At the MVS level, Ag2SnTiS4(010) (space group Pmn21) (13.1 Å thick layer) shows an electron affinity of 4.34 eV.
At the HSE06 level, hafnium(IV) selenide (HfSe2) (space group Pca21) shows a formation energy of -1.34 eV/atom.
At the r2SCAN level, LaPb(001) (space group I41/amd) (22.1 Å thick layer) shows an electronic density of states near the Fermi level (within about 0.2 eV) of 0.540 states/eV per atom.
At the PET-OMat-S (machine-learned potential) level, the (110) surface of Sr5MgIn4 (space group P4/mmm) (11.4 Å film) shows a surface energy σ of 0.38 J/m².
At the PBEsol level, a neutral Rh-on-Hf antisite defect in Hf2RhAl3 (space group R-3m) (24-atom supercell) shows an electronic density of states near the Fermi level (within about 0.4 eV) of 0.656 states/eV per atom.
At the HISS+SOC level, a slab cut parallel to the (001) plane of TiPt4 (thickness ≈ 14 Å, indices referred to the ordered cell, Au substituted for the outermost Pt) shows an electronic density of states near the Fermi level (within about 0.2 eV) of 0.554 states/eV per atom.
According to AM05, a neutral N-on-C antisite defect in PbC2N2S2 (space group C2/c) (28-atom supercell) has a total spin magnetic moment of the cell of 1 Bohr magnetons and a maximum local spin moment of 0.772 Bohr magnetons.
At the r2SCAN+D3(BJ) level, a freestanding sheet of SiSSe (space group P21/c) (1 ML) shows a valence band maximum below the vacuum level of 6.48 eV.